| Crystal | Space group | Case | Functional | Remark | Result |
|---|---|---|---|---|---|
| amorphous InGaZnO4 of low density (5.24 g/cm³) | - | O atom (neighbours Ga at 1.85 Å (which has 4 O), Zn at 1.98 Å (4 O), In at 2.17 Å (6 O)), defect-free, quenched sample 8 | LAK ΔSCF on r²SCAN geometries | not checked against measurements; a learned potential made the glass | core-level O 1s binding-energy shift (relative to its element's mean in the defect-free film) -0.43 eV |
| monoclinic hafnia | P21/c, no. 14 | W substitutional on Hf (W_Hf), charge +1, spin 1/2, about C1 symmetry, nucleus: Hf with 7 O at 2.03 to 2.23 Å, 3.92 Å from the atom with the most spin | HSE06 | hardly checked against measurements for such a metal; the isotropic part lacks core polarization | isotropic ¹⁷⁷Hf hyperfine coupling a 5.49 MHz; axial ¹⁷⁷Hf hyperfine coupling b (A∥ = a + 2b) 0.35 MHz |
| aqueous cleavage of the Ge-S bond of Ge(OH)3-SGeH3 (a cluster model of sulfur-passivated germanium) by HCl | - | 3 additional explicit water molecules, 1 M preassociated etchant, direct pathway without an adduct, not the lowest pathway found | LC-ωPBE-D3(BJ)/SMD//B3LYP-D4 | this method missed its lab check | Gibbs energy barrier at 25 °C (largest rise from the reactants or any minimum reached first) 80.0 kJ/mol |
| reaction CH3C(N)NC(CH2)CHO* + O* → CH3C(N)NC(CH2)CO* + OH* on the Cu(111) surface | - | - | r²SCAN+rVV10//rev-vdW-DF2 | not checked against measurements | reaction energy (each species adsorbed separately) -0.03 eV |